First-principles data

Within B2GP-PLYP-D3(BJ)//ωB97X-D3(BJ), the gas-phase electron-impact dissociative ionization e + AuF3 → AuF2⁺ + F + 2e (remark: not checked against measurements) is found to have a thermodynamic threshold (T = 0 K) of 13.77 eV.

Within B2GP-PLYP-D3(BJ)//ωB97X-D3(BJ), the gas-phase DEA channel CF3OO + e⁻ → CF3 + O2⁻ (parent molecule: trifluoromethylperoxyl radical) (remark: not checked against measurements) is found to have a thermodynamic threshold (T = 0 K) of 1.11 eV.

Within r2SCAN-D4//ωB97X-D3(BJ), the TiF3⁺ + NH2 + 2e⁻ channel in electron ionization of gas-phase TiF3(NH2) (remark: not checked against measurements) is found to have a thermodynamic threshold (T = 0 K) of 12.71 eV.

Within PBE0-D3(BJ)//ωB97X-D3(BJ), the gas-phase dissociative electron attachment e⁻ + TiHCl3 → TiHCl2 + Cl⁻ (remark: not checked against measurements) is found to have a thermodynamic threshold (T = 0 K) of 0.60 eV.